Computed values

ωB97M-V/C-PCM//B3LYP-D4 run on Ge–O bond cleavage in GeH(GeH3)2–OH (germanium cluster model) by HF in aqueous solution, extra explicit waters: 3, etchant: 1 M, mechanism: associative (remark: this method missed its lab check) finished: largest free energy barrier at 25 °C measured from the reactants or any preceding minimum = 71.0 kJ mol⁻¹, log10 of the per-bond transition state theory rate in s⁻¹ at 25 °C in 1 M etchant = 0.4
PBE0-D3(BJ)/SMD//B3LYP-D4 run on the aqueous cleavage of the Si-N bond of Si(OH)3-NH2 (a cluster model of silicon nitride) by OH⁻ with N(CH3)4⁺, 3 further explicit waters, etchant at 1 mol/L, its parts already together, associative path (remark: this method missed its lab check; ωB97M-V's Si-N barriers are far below those from measured etch rates) finished: largest free energy barrier at 25 °C measured from the reactants or any preceding minimum = 54.2 kJ mol⁻¹, log10 of the per-bond transition state theory rate in s⁻¹ at 25 °C with 1 M preformed etchant complex = 3.3
PBE0-D3(BJ)/SMD//B3LYP-D4 run on the aqueous cleavage of the Si-N bond of SiH3-NHSiH3 (a cluster model of hydrogen-rich nitride or polysilazane) by HF with H3O⁺, 3 further explicit waters, etchant at 1 mol/L, its parts already together, an alternative to the lowest path found, associative path (remark: this method missed its lab check; rough, as a constrained structure stands in for a saddle; ωB97M-V's Si-N barriers are far below those from measured etch rates) finished: largest free energy barrier at 25 °C measured from the reactants or any preceding minimum = 35.3 kJ mol⁻¹
ωB97M-V/C-PCM//B3LYP-D4 run on cleavage of the W–O bond by H3PO4 in water for the WO2(OH)-OWO2OH cluster model of WO3, with 3 extra explicit water molecules and 1 M etchant, route where the new group first attaches to the metal (remark: this method missed its lab check; rough, as its top isn't a saddle; the metal has fewer neighbors than in many solids, so may react far more easily than its film; the metal may hold too few waters; ωB97M-V's barriers on metals are below measured ones; forms with a further bridge, which can be much lower, were left out) finished: largest free energy barrier at 25 °C measured from the reactants or any preceding minimum = 70.7 kJ mol⁻¹, log10 of the per-bond transition state theory rate in s⁻¹ at 25 °C in 1 M etchant = 0.4